PBEsol on r2SCAN+rVV10 geometries gives rutile-type TiO2 with 1 Zn and 1 W substituted on the Ti sublattice per 8-formula-unit cell (most stable configuration found, cell and ions fully relaxed, Cm symmetry, ideal rutile axes (a ≤ b)) (remark: not checked against measurements; functionals give different space groups) a mean Born effective charge of Zn along a of 2.43 e, a mean Born effective charge of Zn along b of 2.43 e, a mean Born effective charge of Zn along c of 2.97 e, a mean Born effective charge of O along a of -2.93 e, a mean Born effective charge of O along b of -2.93 e and a mean Born effective charge of O along c of -3.20 e.